Simulation summary

amorphous Sn54Zn31Zr8In7 oxide by r²SCAN+rVV10 (remark: a learned potential made the glass; this method failed its lab check; its conductivities tend to be low) => Allen-Feldman thermal conductivity at 300 K 0.827 W/m-K, thermal diffusivity (300 K) 0.326 mm²/s
amorphous Al69Ge14Si9B8 oxide by r²SCAN+rVV10 (remark: a learned potential made the glass; this method failed its lab check; its conductivities tend to be low) => Allen-Feldman thermal conductivity at 300 K 1.15 W/m-K, thermal diffusivity (300 K) 0.492 mm²/s